Q: What does optB86b-vdW give for double-layer WSSe with AbA BcB stacking order and Se-terminated outer surfaces (planes Se, W, S, S, W, Se) (biaxial strain of -2%, stacking sequence read from the bottom up, capital letters denote anions) (remark: not checked against measurements)?
A: The electrostatic potential difference (vacuum above minus vacuum below) is -62.8 mV, the interlayer shear mode frequency in the rigid-layer approximation is 15.9 cm⁻¹, the LB mode frequency (rigid-layer approximation) is 27.0 cm⁻¹, the K-point splitting of the top two valence bands is 66 meV and the change in average atomic-site electrostatic potential from the bottom layer to the top layer is -61.3 mV.

Task: estimate the HSE06-D3(BJ) on r²SCAN+rVV10 geometries result for HfSSe stacked AbC AcB on a SnS₂ layer, its S side down and Se side up (S-Hf-Se) (stacking order: bottom → top, anions: uppercase, in-plane lattices: strained to match) (remark: not checked against measurements).
Answer: electrostatic potential difference (vacuum above minus vacuum below) 0.6 mV

Task: estimate the HSE06-D3(BJ) on r²SCAN+rVV10 geometries result for SnSSe stacked AbC CaB on a HfSe₂ layer, its S side down and Se side up (S-Sn-Se) (stacking order: bottom → top, anions: uppercase, in-plane lattices: strained to match) (remark: not checked against measurements).
Answer: electrostatic potential difference (vacuum above minus vacuum below) 380.4 mV

Task: estimate the optB86b-vdW result for a bilayer of GaSe-type Ga2SeTe (Se-Ga-Ga-Te from the bottom) on ZrSe2 in AbC CaaC stacking (sites lettered from the bottom, anions in capitals, strained to a common lattice) (remark: not checked against measurements; rough, as the gap is nearly or fully closed).
Answer: electrostatic potential difference (vacuum above minus vacuum below) 488.9 mV

Q: What does HSE06-D3(BJ) on r²SCAN+rVV10 geometries give for a bilayer of H-MoSeTe (Se-Mo-Te from the bottom) midway between AbA BcB and AbA CaC stacking (anion positions in capital letters, lowest atomic plane first) (remark: not checked against measurements)?
A: The electrostatic potential difference (vacuum above minus vacuum below) is 1513.8 mV.

Task: estimate the optB86b-vdW result for parallel CdI₂-type ZnBr₂-on-HfSe₂ bilayer, AbC BcA stacked (stacking order: bottom → top, anions: uppercase, in-plane lattices: strained to match) (remark: not checked against measurements).
Answer: electrostatic potential difference (vacuum above minus vacuum below) 51.5 mV, interlayer shear mode frequency in the rigid-layer approximation 11.4 cm⁻¹ and LB mode frequency (rigid-layer approximation) 27.7 cm⁻¹

Q: What does rev-vdW-DF2 give for PtSSe stacked AbC BaC on a HfS₂ layer, its Se side down and S side up (Se-Pt-S) (stacking order: bottom → top, anions: uppercase, in-plane lattices: strained to match) (remark: not checked against measurements)?
A: The electrostatic potential difference (vacuum above minus vacuum below) is -823.0 mV, the interlayer shear mode frequency in the rigid-layer approximation is 11.2 cm⁻¹ and the LB mode frequency (rigid-layer approximation) is 27.1 cm⁻¹.

Q: What does optB86b-vdW give for a bilayer of GaSe-type Ga2SSe (Se-Ga-Ga-S from the bottom) on PtSe2 in AbC AbbA stacking (stacking order: bottom → top, anions: uppercase, in-plane lattices: strained to match) (remark: not checked against measurements)?
A: The electrostatic potential difference (vacuum above minus vacuum below) is -50.3 mV, the interlayer shear mode frequency in the rigid-layer approximation is 15.7 cm⁻¹ and the LB mode frequency (rigid-layer approximation) is 23.8 cm⁻¹.

Q: What does rev-vdW-DF2 give for a PtSSe (S-Pt-Se from the bottom) on ZrS₂ bilayer with both layers on AbC sites (stacking order: bottom → top, anions: uppercase, in-plane lattices: strained to match) (remark: not checked against measurements)?
A: The electrostatic potential difference (vacuum above minus vacuum below) is 594.7 mV, the interlayer shear mode frequency in the rigid-layer approximation is 23.7 cm⁻¹ and the LB mode frequency (rigid-layer approximation) is 36.0 cm⁻¹.

Q: What does HSE06-D3(BJ) on r²SCAN+rVV10 geometries give for a bilayer of MoSiGeN4 (N-Ge-N-Mo-N-Si-N from the bottom) on MoSi2N4 midway between AbBcBbA BcCaCcB and AbBcBbA CaAbAaC stacking (stacking order: bottom → top, anions: uppercase, in-plane lattices: strained to match) (remark: not checked against measurements)?
A: The electrostatic potential difference (vacuum above minus vacuum below) is 600.4 mV.

Q: What does optB86b-vdW give for a bilayer of PtSSe (Se-Pt-S from the bottom) on H-MoTe2 in AbA AcB stacking (sites lettered from the bottom, anions in capitals, strained to a common lattice) (remark: not checked against measurements)?
A: The electrostatic potential difference (vacuum above minus vacuum below) is -803.1 mV.

Task: estimate the HSE06-D3(BJ) on r²SCAN+rVV10 geometries result for a bilayer of GaSe-type GaInSe2 (Se-Ga-In-Se from the bottom) on GaSe-type GaInSe2 (Se-In-Ga-Se from the bottom) in AbbA BccB stacking (sites lettered from the bottom, anions in capitals) (remark: not checked against measurements).
Answer: electrostatic potential difference (vacuum above minus vacuum below) -12.1 mV